{"compound": "(CH3)3CNH2(ads) → CH3C(CH2)(CH3)NH2(ads) + H(ads) on Ru(0001) with 1.3 nm⁻² of preadsorbed 1,5-cyclooctadiene", "system": "1.59 nm² cell, cod: 1,5-cyclooctadiene", "method": "r²SCAN+rVV10//rev-vdW-DF2", "remark": "the same calculation in rev-vdW-DF2 missed its lab check on clean surfaces' barriers; the clean surface's cell may differ in width", "energy of the transition state less that on the clean surface, both relative to the gas [eV]": 0.40}
{"compound": "the reaction Rh(EtCp)(chd)* + O* → Rh(chd)* + cyclo[C(CH2CH3)(O)CHCHCHCH]* on Rh(211) precovered with 7.9 O per nm²", "system": "1.78 nm² cell, chd: 1,3-cyclohexadiene", "method": "rev-vdW-DF2", "remark": "this method missed its lab check on clean surfaces' barriers; the surface itself rearranges; the layer rearranges into a higher form than its reference, and a lower one may exist; DFT didn't follow the whole path; the clean surface's cell may differ in width; the clean surface's value is doubtful; it binds differently on the clean surface", "energy of the transition state less that on the clean surface, both relative to the gas [eV]": 2.16}
{"compound": "bond-breaking step MoCl5* → MoCl4* + chlorine adatom on molybdenum (110) with a preadsorbed CO density of 5.3 nm⁻²", "system": "1.12 nm² cell", "method": "RPBE//rev-vdW-DF2", "remark": "the clean surface's value is doubtful", "energy of the transition state less that on the clean surface, both relative to the gas [eV]": 0.85}
{"compound": "the reaction Ir(hfac)(CO)2* → Ir(CO)2* + hfac* on Ir(211) precovered with 7.7 NH per nm²", "system": "1.82 nm² cell, hfac: hexafluoroacetylacetonate", "method": "optB88-vdW//rev-vdW-DF2", "remark": "the same calculation in rev-vdW-DF2 missed its lab check on clean surfaces' barriers; the barrier may be far too high, as the path may not begin at the reactant's lowest pose; DFT didn't follow the whole path; it binds differently on the clean surface", "energy of the transition state less that on the clean surface, both relative to the gas [eV]": 2.68}